| Formula | Space group | System | Method | Remark | Result | measured |
|---|---|---|---|---|---|---|
| rock-salt BN | - | - | HSE06@PBE | - | computed Eg 2.19 eV | BN (hexagonal, P63/mmc): band gap 5.97 eV (bulk) |
| CoFe | Cmm2 | +1.5% biaxial strain in the (010) plane | GGA-PBEsol | - | net magnetization 2.12 Bohr magnetons per atom | unstrained CoFe (Pm-3m): saturation moment per atom 2.5 μB (0 K) |
| Li3PSeS3 | Amm2 | - | DFT-LDA | doubtful: it includes the strain energy of another functional's geometry | relative energy vs. Cm ordering 2.517 meV per atom | - |
| TbCo4Al8 | I4/mmm | - | GGA-PBE | - | cell volume per atom 14.3 Å³ per atom | - |
| FeMn | Pm-3m | - | rev-vdW-DF2 | - | net magnetization 1.51 Bohr magnetons per atom | - |
| PbCaZrRuO6 | F-43m | - | GGA-PBE | - | crystallographic density Dx 6.720 g cm⁻³; avg. NN distance rNN 2.161 Å; a-axis lattice constant 8.090 Å; ⟨d⟩ from the Ru site to its 6 NNs 1.974 Å | - |
| Li2CuSb | Fm-3m | - | WC | - | density of states N(E) averaged over approximately EF ± 0.2 eV 0.325 states/eV per atom; mean carrier speed at the Fermi energy 6.558 10⁵ m/s | - |
| CoNiAl2 | P4/mmm | -1.2% biaxial strain in the (110) plane | GGA-PBEsol | - | net magnetization 0.06 Bohr magnetons per atom | - |
| ScVMo2 | P2/m | - | PET-MAD-S 1.6 (machine-learned potential) | - | bulk modulus B 163 GPa | - |
| Ba2H3NO6 | P-62m | - | HSE06@PBE | - | computed lowest direct band-gap energy E_dir 4.488 eV | - |
| Ba2SrZr3O9 | P-3m1 | - | GGA-PBE | - | conduction-band effective mass 0.50 m_0 | - |
| ZrWC2 | P-6m2 | +1% biaxial strain in the (0001) plane | PET-OMat-S (machine-learned potential) | - | cell volume per atom 12.0 Å³ per atom | - |